Compound	Symmetry	Functional	Remark	Formation energy [eV/atom]
cubic NbOsAs	F-43m	DFT-PBEsol	-	-0.3
SrCuGe	P63/mmc	DFT (LDA)	-	-0.4
monoclinic Zn6Se5O	Pm	SOGGA	-	-0.7
tetragonal HfPt2Si2	I4/mmm	TM	-	-0.8
monoclinic BiSbS2Te	P2/m	r²SCAN+D3(BJ)	-	-0.3
hexagonal YNiBi	P6_3/mmc	TPSS	-	-0.5
In2Al4AsP3Sb2	C2	DFT-HSE06	-	-0.4
tetragonal MnGaAl2	I4/mmm	DFT-HSE06	doubtful	-0.1